Q: What does DFT (r2SCAN) give for Co (space group P6_3/mmc) (in biaxial tension in (10-10), equal strains in the plane, free along its normal) (remark: not checked against measurements; the functionals may not fail in the same way; this functional wrongly puts hcp cobalt above fcc, which may make its peak early; in PBEsol an instability sets in before the peak; the crystal gives way abruptly)?
A: The ideal biaxial strength (first peak of the true stress) is 5.68 GPa and the engineering biaxial strain at the peak stress is 2.2 %.

Q: What does DFT (r2SCAN) give for TaAl3 (space group I4/mmm) (D022 structure, in biaxial tension in (110), equal strains in the plane, free along its normal) (remark: not checked against measurements; in r2SCAN an instability sets in before the peak)?
A: The ideal biaxial strength (first peak of the true stress) is 26.0 GPa, the engineering biaxial strain at the peak stress is 18 % and the ratio of the ideal strength to the biaxial modulus is 0.071.

Task: estimate the HSE06 on r2SCAN geometries result for GeTe (space group R3m) (polar rhombohedral structure, in biaxial tension in (0001), equal strains in the plane, free along its normal) (remark: not checked against measurements; a rough estimate, from a coarse k-mesh; in r2SCAN an instability sets in before the peak).
Answer: ideal biaxial strength (estimated at r2SCAN's peak strain) 7.77 GPa